DFT results

DFT (r2SCAN) predicts that VKOF₄ (space group P2₁/c, No. 14) has an elastic modulus c44 of 7.3 GPa, an elastic modulus c55 of 10.6 GPa, an elastic modulus c66 of 13.4 GPa, an elastic modulus c15 of -0.2 GPa, an elastic modulus c25 of -2.1 GPa and an elastic modulus c35 of 2.7 GPa.
DFT (r2SCAN) predicts that Y₆Ca₂BaO₁₂ (space group P6̄, No. 174) has a main component Vzz of the EFG tensor at Ba of 27.4 ×10²¹ V/m², an asymmetry parameter η of the Ba EFG tensor of 0.00, a magnitude of e²qQ/h at the Ba site of 156 MHz and a highest nuclear quadrupole resonance frequency of barium of 78.1 MHz.
r2SCAN+U predicts that VTiSr₂O₆ (space group C2/m, No. 12) has a main component Vzz of the EFG tensor at Sr of -0.96 ×10²¹ V/m², an asymmetry parameter η of the Sr EFG tensor of 0.27, a magnitude of e²qQ/h at the Sr site of 7.09 MHz, a highest nuclear quadrupole resonance frequency of strontium of 1.18 MHz, a main component Vzz of the EFG tensor at Ti of -1.18 ×10²¹ V/m² and an asymmetry parameter η of the Ti EFG tensor of 0.25.
r2SCAN shifted to the HSE06 gap + spin-orbit coupling predicts that Ba2Pa2O7 (space group Imma) has a zero-frequency electronic refractive index of 1.92, a high-frequency dielectric constant of 3.68, an optical constant n at 589 nm of 1.95, a double refraction at long wavelengths of 0.021, a Δn at 589 nm of 0.022 and a Vd of 42.
DFT (r2SCAN) predicts that AlPt₂Li₄Ge (space group P4̄m2, No. 115) has an average QTAIM atomic volume of Li of 3.2 Å^3, an average QTAIM atomic volume of Pt of 33.1 Å^3, an average QTAIM atomic volume of Al of 9.7 Å^3 and an average QTAIM atomic volume of Ge of 19.5 Å^3.
r2SCAN+U predicts that FeBPO4(OH)2 (space group P3221) has a c-axis hole effective mass of 5.5 m_e.
DFT (r2SCAN) predicts that Sr2CeIrO6 (space group P21/c) has a number of 2p electrons per oxygen atom in filled states of 4.9 and an oxygen 2p band centre (filled states only, Fermi level at zero) of -3.85 eV.
r2SCAN+rVV10 predicts that Ce₂RbSe₃ (space group P6₃/mmc, No. 194) has an electronic density of states at the Fermi level N(EF) of 0.40 per eV per atom.
DFT (r2SCAN) predicts that TiH₂P₂O₆ (space group P3̄, No. 147) has an Eg (r2SCAN, no SOC) of 3.51 eV.
r2SCAN+rVV10 gives C₁₂H₁₄BiBr₅N₂ (space group P2₁, No. 4) a density ρ of 2.80 g/cm³.
DFT (r2SCAN) gives V2Mn12P7 (space group P-6) a net magnetization of 0.23 μB per atom.
r2SCAN+U gives tetragonal VPbO₃ an elastic modulus c11 of 167 GPa, an elastic modulus c12 of 96.6 GPa, an elastic modulus c13 of 43.4 GPa, an elastic modulus c33 of 47.0 GPa, an elastic modulus c44 of 51.1 GPa and an elastic modulus c66 of 96.1 GPa.
r2SCAN+rVV10 gives RuLi₂Br₆ (space group P3̄1m, No. 162) a mh* (ab plane) of 2.7 m_e and a c-axis hole effective mass of 2.3 m_e.
r2SCAN+U gives Mn₄MgCuO₈ (space group P1, No. 1) a volume of 10.8 Å³/atom.
DFT (r2SCAN) gives Al₂GaV₅ (space group I4/mmm, No. 139) an interband part of Im ε(ω) at a photon energy of 3 eV of 19 and an interband part of Im ε(ω) at a photon energy of 5 eV of 8.4.
r2SCAN+U predicts that Re₃FeLa₅O₁₆ (space group P1̄, No. 2) has a bulk elastic modulus of 149 GPa.